Computed values

Within r2SCAN, Hf2TiVO8 (Immm, orthorhombic) is found to have a net magnetization of 0.08 μ_B/atom.